First-principles data

Calculations on the (100) facet of SrFeB in P4/nmm, #129 (7.4 Å film) with DFT-r2SCAN yield a density of states within about 0.2 eV of the Fermi level of 0.711 states/eV per atom, a spin polarisation near the Fermi level of -7.46 % and a largest spin moment on one atom of 1.936 μB.
Calculations on a thin (001)-oriented layer of BaMg2Au (about 13 Å thick (on the ordered crystal's own axes), with In for the outermost Mg) with DFT-r2SCAN yield a density of states within about 0.2 eV of the Fermi level of 0.690 states/eV per atom.
With r²SCAN+SOC, we obtain for the (100) facet of Ta2VRu5 in Pbam, #55 (10.7 Å film) a density of states within about 0.2 eV of the Fermi level of 0.677 states/eV per atom.
Calculations on the (010) facet of Pd3Te2 in Ibam, #72 (5.5 Å film) with DFT-PBEsol yield a density of states within about 0.2 eV of the Fermi level of 0.615 states/eV per atom.
With DFT-HSE06, we obtain for the (10-11) facet of Co2AuSn4 in R-3m, #166 (10.7 Å film) a density of states within about 0.2 eV of the Fermi level of 0.513 states/eV per atom.
Calculations on the (10-10) facet of Sc3CoAl3Sn2 in P-62m, #189 (18.0 Å film) with DFT-PBEsol yield a density of states within about 0.2 eV of the Fermi level of 0.428 states/eV per atom.
With DFT (LDA), we obtain for the (110) facet of yttrium hexaboride (YB6) in Pm-3m, #221 (11.5 Å film) a density of states within about 0.2 eV of the Fermi level of 0.187 states/eV per atom.
With DFT-HSE06, we obtain for the (110) facet of AuAgIn in I4mm, #107 (11.2 Å film) a density of states within about 0.2 eV of the Fermi level of 0.204 states/eV per atom.
With DFT-HSE06, we obtain for the (010) facet of Ta3Mo in P21/m, #11 (9.2 Å film) a density of states within about 0.2 eV of the Fermi level of 0.723 states/eV per atom.
Calculations on Ni3Cu2Ga in Cmmm with DFT-PBEsol yield a density of states within about 0.2 eV of the Fermi level of 0.572 states/eV per atom, a shear modulus (Hill average) of 69.60 GPa, a Young's modulus (Hill average) of 186.5 GPa, a Poisson's ratio (Hill average) of 0.340, a longitudinal speed of sound in a polycrystal of 5.553 km/s and a transverse speed of sound in a polycrystal of 2.734 km/s.
Calculations on K2IrCl2Br4 in C2/m, #12 with MGGAC yield a density of states within about 0.2 eV of the Fermi level of 0.453 states/eV per atom, a spin polarisation near the Fermi level of -98.98 % and a largest spin moment on one atom of 0.624 μB.
With DFT-PBEsol, we obtain for AuAg4Sn in Amm2, #38 a density of states within about 0.2 eV of the Fermi level of 0.255 states/eV per atom.
Calculations on the (110) facet of TaV2Ru in F-43m, #216 (6.5 Å film) with DFT-r2SCAN yield a density of states within about 0.2 eV of the Fermi level of 1.125 states/eV per atom.
Calculations on SrMg2Pt in Cmcm, #63 with r²SCAN+SOC yield a density of states within about 0.2 eV of the Fermi level of 0.526 states/eV per atom.
With N12, we obtain for the (11-20) facet of HfZr2MoC4 in R3m, #160 (4.8 Å film) (remark: doubtful) a density of states within about 0.2 eV of the Fermi level of 0.513 states/eV per atom.
With DFT-r2SCAN, we obtain for a thin (001)-oriented layer of Sc3Zr2Co2 (about 15 Å thick (on the ordered crystal's own axes)) a density of states within about 0.2 eV of the Fermi level of 1.216 states/eV per atom.